Computed values

crystal & symmetry & case & functional & remark & result \\
\hline
the aqueous cleavage of the Ga-As bond of Ga(OH)2(H2O)-AsH2 (a cluster model of GaAs) by HF & - & 1 further explicit water, etchant at 1 mol/L, a path on which the metal first binds the new group & ωB97M-V/C-PCM//B3LYP-D4 & this method missed its lab check; includes the metal's uptake of water; the metal may hold too few waters & ΔGRC relative to isolated reactants (T = 25 °C) -3.5 kJ/mol; G(TS1) − ΣG(isolated reactants) at 25 °C (Ga–F bond formation and 2 H transfers) 23.9 kJ/mol; ΔG of the first intermediate (bond unbroken, new non-aqua ligand on the metal) vs. separated reactants at 25 °C -31.5 kJ/mol; ΔG‡ of TS2 (3 H transfers) measured from the separated reactants at 25 °C 57.5 kJ/mol; ΔG(IM2) relative to isolated reactants (bond unbroken, new metal-bound group other than H₂O, T = 25 °C) 28.6 kJ/mol; free energy of the product complex with respect to the isolated reactants at 25 °C 7.7 kJ/mol \\
elementary step TaI5* → TaI4* + I* on the Si termination of TaSi2(10-12) at 7.9 nm⁻² Cl precoverage & - & periodic surface cell of 1.53 square nanometres & harmonic transition-state theory on RPBE//rev-vdW-DF2 & the surface itself rearranges; counts from the reactant's rearranged layer; the top may be too high, as its layer is in a higher form than the reactant's; may include a further rebuilding of the surface; any barrier to entering the layer is left out; only an estimate, as no saddle converged; may be too fast, as any rise to the separated fragments isn't counted & log10 of the reactive sticking coefficient at 300 °C, neglecting site blocking by the layer -18.1 \\
B4 zinc monoxide & - & defect pair of Zn-site Cu and a vacant Zn site, total magnetic moment 3 μB for q = 0 and 2 μB for q = -1 & r²SCAN & such values missed their lab check & structural relaxation energy of the q = 0 state from the atomic positions of the q = -1 state 0.24 eV; SHR in charge state 0, from the geometry of charge state -1 4.7; effective phonon frequency ħΩ for charge state 0 in the 0/-1 configuration coordinate diagram 21 meV; structural relaxation energy of the q = -1 state from the atomic positions of the q = 0 state 0.26 eV; SHR in charge state -1, from the geometry of charge state 0 5.1; effective phonon frequency ħΩ for charge state -1 in the 0/-1 configuration coordinate diagram 23 meV \\
amorphous HfOF2 & - & reaction HfH3* + F* + SiH4(g) → HfH4* + SiH3F(g) at a top Hf atom (originally bonded to 6 F), 1.39 nm² cell & r²SCAN+rVV10 & not checked against measurements; one site of one small amorphous model & reaction energy for uptake of the ligand 0.76 eV \\
a-InGaZnO4 (low density, 5.24 g/cc) & - & O atom (bonded to 2 Ga and 1 Zn; to 2 Ga and 2 Zn without the defect; 3.95 Å from the defect) at interstitial H (charge +1; as a hydroxyl; nearest metals Zn at 2.5 Å, Zn at 2.6 Å, Ga at 3.3 Å, Zn at 3.4 Å and In at 3.4 Å) & HSE06 on r²SCAN geometries & such values missed their lab check; a learned potential made the glass; includes a lasting rearrangement of the glass & ¹⁷O NMR quadrupolar coupling parameter C_Q 4.55 MHz \\
cubic yttrium sesquioxide & - & defect pair of Y-site Ge and Y-site Si, charge +2, on the Y site with 6 O at 2.25 to 2.33 Å, atom: Si with 4 O at 1.66 to 1.69 Å, part of the defect & r²SCAN & - & ground-state Bader charge of Si 3.18 e \\
bare Co(0001) & - & F atom (bonded to 3 Co of the surface) of the adsorbed product of the step WF6 → WF5* + F*, coverage 1.19 per nm² & r²SCAN on r²SCAN+rVV10 geometries & the product may have lower forms & Bader charge on F in the ground state -0.69 e; Bader charge of F with the core hole (hole charge included) -0.05 e; ΔN_Bader of the adsorbate (core-hole state minus ground state, overestimates charge transfer) 0.43 \\
a-In-Zn-O (cation ratio In:Zn = 2:1) & - & In atom (bonded to 5 O; to 6 O without the defect; 2.43 Å from the defect) at an O vacancy holding two H (charge 0; as two H on metals; the missing O was bonded to 4 In; nearest metals In at 1.9 Å, In at 2.1 Å, In at 2.4 Å, In at 2.6 Å and In at 3.4 Å) & r²SCAN & not checked against measurements; a learned potential made the glass; with the core hole its sign may differ & initial-state indium 1s core-electron binding energy minus its mean value in the film without defects 0.24 eV; initial-state In 1s core-level shift (CLS) from the same atom's binding energy in the pristine structure 0.29 eV \\
a-Ga-Zn-O (cation ratio Ga:Zn = 2:1) & - & Zn atom (bonded to 4 O; 3.57 Å from the defect) at an O vacancy (charge 0; the missing O was bonded to 3 Ga; nearest metals Ga at 1.4 Å, Ga at 1.6 Å, Ga at 2.0 Å, Zn at 3.4 Å and Ga at 3.5 Å) & r²SCAN & such values missed their lab check; a learned potential made the glass & QCC C_Q for Zn-67 -25.8 MHz; EFG tensor asymmetry 0.66 \\
adsorbed Ge monomer on fully F-capped Si(111) (one F per topmost Si) & - & - & rev-vdW-DF2 & the same calculation in r2SCAN+rVV10 missed its lab check on barriers; the adatom is metastable, as it's lower once it enters or rearranges the surface; an idealized termination & adatom migration barrier for hopping in the most favourable direction 0.161 eV \\
parallel GaS bilayer along the AbbA BccB → AbbA CaaC sliding path & - & compressed along the stacking direction at 8 GPa, stacking written bottom first, anions in caps & optB86b-vdW & not checked against measurements & a (fixed at the monolayer value) 3.592 Å; change in electrostatic potential difference across the slab (vacuum above minus vacuum below) 89.7 mV; 2D ferroelectric polarization (half the magnitude of the out-of-plane dipole change per area on switching) 0.397 pC/m; maximum interfacial shear stress between the sliding layers 1578 MPa; 2D elastic coefficient C11 for an individual layer 86.4 N/m; 2D elastic coefficient C12 for an individual layer 20.1 N/m \\
bare NiSi(010), in the setting Pnma, whose b is the shortest axis & - & surface Si atom (bonded to 4 Ni and Si, and to Zn of the adsorbate; 0.1 Å below the adsorbate-free surface's top heavy atom) beside intact adsorbed ZnEt2, coverage 0.44 per nm² & r²SCAN+rVV10 & the thin slab distorts; the surface is metastable, as it has a lower form; at best metastable, as a reacted form is lower & d_min(Si–Ni) 2.22 Å; longest Si–Ni bond 2.33 Å; interatomic distance between bonded Si atoms 2.50 Å; substrate–adsorbate bond distance d(Si–Zn) 2.51 Å \\
zinc-blende GaP & F-43m & Os on Ga's site, net spin 2 μB at charge -1 and 3 μB at charge -2 & r²SCAN & the spin is unsure; such energies were too low in their lab check & vertical excitation energy from the defect level to the CBM, initial charge state -2 0.30 eV; classical (Franck-Condon) emission energy for radiative hole capture at charge -2 1.54 eV; E_abs for hole photoemission to the valence band from q = -1 (vertical) 1.83 eV \\
hydroxylated monoclinic HfO2(-111), with 2.3 terminal OH and 2.3 bridging OH per nm² & - & band of the Hf-O stretch of OH bonded to two Hf (one mode per cell) at the reacting site before the step O-H* + O-MoO2Cl* → (O)2MoO2* + HCl (earlier: MoO2Cl2 binds at O-H and loses Cl as HCl), 1.3 nm² cell & PBEsol & other bonds also changed, which the equation doesn't show & mean internuclear distance r of the bonds taking part in the stretch 2.087 Å \\
solid Tb(C5H4SiMe3)3 (C5H4SiMe3 has SMILES C[Si](C)(C)c1cc[cH-]c1) & - & molecular crystal, space group Pbca, Z = 8 & rev-vdW-DF2 & this method missed its lab check on differences between like compounds; this functional's sublimation energies depend on the pseudopotentials & electronic energy change on sublimation (no vibrational terms) 156.6 kJ/mol; heat of sublimation at 298 K (approximated as static energy − 2RT) 151.6 kJ/mol; crystal dissociation energy into unrelaxed monomers 165.3 kJ/mol; monomer relaxation energy E(optimized) − E(crystal geometry) -8.7 kJ/mol \\
2H-tungsten(IV) selenide & P63/mmc & Se-site N, 2H polytype, at the measured lattice, charge -1, C3v symmetry, local vibrational mode: the highest of 3, 2-fold degenerate & r²SCAN & - & fractional contribution of the defect's nitrogen atom to the kinetic energy of the mode 0.97 \\